Computed values

surface reaction CHC(CF₃)O_ads → CC(CF₃)O_ads + H_ads on single-crystal Ir(100); rev-vdW-DF2; transition-state C–H bond length for the bond being broken: 1.46 Å; absolute value of the transition-state imaginary frequency, frozen slab: 744 cm⁻¹; q_ads(TS), net Bader charge: -0.73 e; zero-point energy correction to the forward activation energy: -0.16 eV
reaction CHCCHCHCHCCH* + O* → CHCCHCHCHCC* + OH* on the Rh(100) surface; rev-vdW-DF2; transition-state C–H bond length for the bond being broken: 1.37 Å; dTS(H-O), forming bond: 1.36 Å; absolute value of the transition-state imaginary frequency, frozen slab: 1717 cm⁻¹; q_ads(TS), net Bader charge: -1.34 e; zero-point energy correction to the forward activation energy: -0.13 eV